Computed values

[PBEsol] one adsorbed Cu atom at a step along the close-packed direction of Cu(100) with an alternating Cu–Ru edge (remark: the added element's arrangement is assumed): energy at the step's foot relative to the terrace = -0.548 eV
[r2SCAN+rVV10] one adsorbed Rh atom at a B-type step (triangular microfacet) of Rh(111) with an alternating Rh–W step edge (remark: the slab's magnetism may be an artefact; the added element's arrangement is assumed): energy at the step's foot relative to the terrace = -1.327 eV
[PBEsol] isolated Ru adatom at the A-type step (square microfacet) of Ru(0001), with every third edge site occupied by Ag (remark: the adatom is metastable, as it's lower once it enters or rearranges the surface; the added element's arrangement is assumed): energy at the step's foot relative to the terrace = -1.103 eV
[PBEsol] a single Ir adatom at a B step (with a triangular microfacet), with Ni in every second site of its edge, of Ir(111) (remark: the adatom is metastable, as it's lower once it enters or rearranges the surface; the added element's arrangement is assumed): energy at the step's foot relative to the terrace = -1.045 eV